SevenNet-l3i5 (machine-learned potential) gives Ti₄SnN₂O (P6̄m2) a volume of 12 Å³/atom.
PBEsol gives TiNbGe₂Si₂ (C2) a volume of 15 Å³/atom.
r2SCAN gives intermetallic TiTaCo₄Ni₂ (Pmm2) (remark: doubtful) a volume of 12 Å³/atom.
PBEsol gives BaSrNiF6 (P3m1) a volume of 13 Å³/atom.
r²SCAN+SOC predicts that the scandium telluride Sc₆Te₅ (C2/m) has a volume of 26 Å³/atom.
PET-OMAD-S (machine-learned potential) predicts that the cesium sodium zinc sulfide CsNaZnS₂ (C2/c) has a volume of 26 Å³/atom.
HSE06 predicts that Tl₄Ga₄S₆TeSe (Cm) (remark: doubtful: it relaxed to a cell whose proportions differ from the given one's by over 8%) has a volume of 26 Å³/atom.
SevenNet-0+D3(BJ) (machine-learned potential) gives GaTeSiAs (P3m1) (remark: doubtful: it relaxed to a cell whose proportions differ from the given one's by over 8%) a volume of 26 Å³/atom.
PBEsol gives the vanadium molybdenum nitride VMoN₂ (Pmm2) a volume of 9 Å³/atom.
r2SCAN gives Cs₂AgAuCl₂Br₄ (I4/mmm) a volume of 33 Å³/atom.
PBEsol gives the indium gallium arsenide InGaAs₂ (Pmc2₁) a volume of 25 Å³/atom.
HSE06 predicts that Hf2Ti2Ni4Si3Ge (Cm) has a volume of 15 Å³/atom.
PET-OMat-S (machine-learned potential) predicts that the tantalum niobium carbide Ta₄NbC₄ (I4/m) has a volume of 12 Å³/atom.
SevenNet-0 (machine-learned potential) gives intermetallic Ca₃ScCu₄ (P4/mmm) a volume of 21 Å³/atom.
r2SCAN gives the molybdenum gallium oxide MoGaO₄ (I4₁md) a volume of 11 Å³/atom.
r2SCAN predicts that In2GaF6 (C2/m) has a volume of 14 Å³/atom.
LDA predicts that InSbGeTe₄ (R3m) has a volume of 29 Å³/atom.
PBEsol predicts that the tantalum nickel silicide Ta₂NiSi₂ (C2/m) has a volume of 14 Å³/atom.
r2SCAN predicts that the beryllium cadmium oxide BeCd₂O₃ (Cmc2₁) has a volume of 12 Å³/atom.
PBEsol predicts that intermetallic Mg₄Co (C2/c) has a volume of 19 Å³/atom.
r2SCAN gives the potassium zirconium oxide KZrO₃ (C2/m) a volume of 14 Å³/atom.
PET-OMAD-S (machine-learned potential) predicts that Ti₄CSb₂ (I4/mmm) has a volume of 17 Å³/atom.
r2SCAN gives intermetallic MgLaPt (P4/nmm) a volume of 24 Å³/atom.
r²SCAN+rVV10 predicts that the lithium yttrium copper phosphide LiYCu₂P₂ (P3̄m1) has a volume of 15 Å³/atom.